Simulation summary

kesterite copper cadmium germanium selenide in I-4, No. 82 by vdW-DF-C09 -> calculated E_gap 0.00 eV; vs expt.: Cu2CdGeSe4 (α, stannite type, I-42m): band gap 1.2 eV
CuHg2BS4 in I-4, +0.75% uniaxial strain along [100] by HSE06 hybrid DFT -> calculated E_gap 1.29 eV
CuGeF6 in P-1, -1.5% biaxial strain in the (001) plane by evGW@r²SCAN -> calculated E_gap 9.45 eV
Al2InN4Sc in P-4m2, No. 115, 10 GPa by r2SCAN meta-GGA -> calculated E_gap 2.62 eV
O3RaTi in Pm-3m, No. 221 by HSE06 hybrid DFT -> calculated E_gap 3.03 eV
Ba2Ga2AlSi in P-4m2 by HSE06 hybrid DFT -> calculated E_gap 0.00 eV
gallium monosulfide in Pnnm, No. 58 by AM05 -> calculated E_gap 1.79 eV; vs expt.: GaS (P63/mmc): band gap 2.5 eV
Ti3MnFe2 in P4/mmm, at 2 GPa by DFT-LDA -> calculated E_gap 0.00 eV
ditin trioxide in P2_1/c, No. 14, (001) plane strained biaxially by -0.75% by DFT (PBEsol) -> calculated E_gap 1.29 eV
CaCl2I2Rb2 in I4/mmm, No. 139, (001) plane strained biaxially by -1% by GLLB-SC -> calculated E_gap 7.69 eV
calcium nitride chloride in R-3m, No. 166 by AM05 -> calculated E_gap 2.32 eV
CaMnP2Rh in I-4m2, No. 119, uniaxial ε_[100] = +1%, ε_⊥ = 0 by r2SCAN meta-GGA -> calculated E_gap 0.00 eV